DFT results

## LaAgAu3In (R3m)
r²SCAN+D3(BJ) results
remark: doubtful: it includes the strain energy of another functional's geometry
E_form: -0.49 eV per atom

## Zr2TiSn (P4/mmm)
r²SCAN+D3(BJ)-ATM results
E_form: -0.37 eV per atom

## PbMg2GeAs4 (I-4)
MACE-MPA-0 (machine-learned potential) results
E_form: -0.18 eV per atom

## Zn4MgTe2Se3 (P1)
AM05 results
remark: doubtful: it includes the strain energy of another functional's geometry
E_form: -0.64 eV per atom

## Pd9Mg2Zn (P-3m1)
HSE06 results
E_form: -0.53 eV per atom

## CdBe2S2Se (C222)
PBEsol results
E_form: -0.62 eV per atom

## TiPtAl2 (P4/mmm)
mBEEF results
E_form: -0.89 eV per atom

## Au2Ga2Se3Te (C2)
rev-vdW-DF2 results
E_form: -0.26 eV per atom

## AlMg4Ir4B (C2/m)
PBEsol results
E_form: -0.44 eV per atom

## MgSc2Ti (P4/mmm)
MACE-MPA-0 (machine-learned potential) results
remark: doubtful: it relaxed to a cell whose proportions differ from the given one's by over 8%
E_form: 0.00 eV per atom

## In3AgP2Se2 (P-4m2)
r2SCAN results
E_form: -0.45 eV per atom

## AlGaInBAs4 (I-4)
PET-MAD-S 1.6 (machine-learned potential) results
E_form: -0.26 eV per atom

## HfCl2IBr (Pc)
LDA results
remark: doubtful: it includes the strain energy of another functional's geometry
E_form: -1.76 eV per atom

## In3AlP2AsSb (P1)
PBEsol results
E_form: -0.21 eV per atom

## Al3ZnSc3Si2 (P-62m)
r2SCAN results
E_form: -0.61 eV per atom

## titanium orthosilicate (P6_3mc)
GAM results
E_form: -2.64 eV per atom

## BiAgSr (I4_1md)
PET-OMat-S (machine-learned potential) results
E_form: -0.52 eV per atom

## GeSiCSn (P-4m2)
r2SCAN results
E_form: 0.50 eV per atom

## Mg6S2Te3Se (P1)
SevenNet-l3i5+D3(BJ) (machine-learned potential) results
E_form: -1.09 eV per atom

## TiLaNO2 (I2_12_12_1)
r²SCAN+rVV10 results
E_form: -3.07 eV per atom

## AgLa2 (I4/mmm)
BLYP results
E_form: -0.16 eV per atom

## InRhTiMg (F-43m)
MS1 results
E_form: -0.46 eV per atom

## RhKTe2 (P-3m1)
r2SCAN results
E_form: -0.75 eV per atom

## FeMnS2 (P-4m2)
HSE06 results
remark: doubtful: it includes the strain energy of another functional's geometry
E_form: -0.36 eV per atom